{"compound": "monoclinic Bi1 K1 O6 Zr2", "space_group": "C2/m", "system": "(010) biaxial strain, ε = -0.75%", "method": "PBE", "longest O bond length in the first coordination shell [Å]": 2.111, "out-of-plane strain ε⊥ for the (010) orientation [%]": 0.526}
{"compound": "orthorhombic Na1 O1", "space_group": "Immm", "method": "PBE", "longest O bond length in the first coordination shell [Å]": 1.542}
{"compound": "Li2Mn2CoO8", "space_group": "C2/m", "system": "+1% biaxial strain in the (001) plane", "method": "PBEsol", "remark": "doubtful", "longest O bond length in the first coordination shell [Å]": 1.970, "out-of-plane strain ε⊥ for the (001) orientation [%]": -1.028}
{"compound": "monoclinic Ge1 In2 O7 Si1", "space_group": "Cm", "system": "-1.6% [001] uniaxial strain", "method": "PBEsol", "longest O bond length in the first coordination shell [Å]": 1.758, "strain averaged over the two transverse directions [%]": 0.568}
{"compound": "monoclinic Li2 Nb1 O6 Ta1", "space_group": "C2", "system": "+3% [001] uniaxial strain", "method": "PBEsol", "longest O bond length in the first coordination shell [Å]": 2.140, "strain averaged over the two transverse directions [%]": 0.060}
{"compound": "monoclinic Li1 Mo1 O8 P2", "space_group": "P21/c", "system": "-1.5% [100] uniaxial strain", "method": "PBE", "longest O bond length in the first coordination shell [Å]": 1.599, "strain averaged over the two transverse directions [%]": 0.420}
{"compound": "orthorhombic O5 Ta1 V1", "space_group": "Pmn21", "system": "(010) biaxial strain, ε = +0.8%", "method": "PBE", "longest O bond length in the first coordination shell [Å]": 2.137, "out-of-plane strain ε⊥ for the (010) orientation [%]": -0.805}
{"compound": "BaSrZr2O6", "space_group": "Amm2", "method": "PBE", "longest O bond length in the first coordination shell [Å]": 2.130}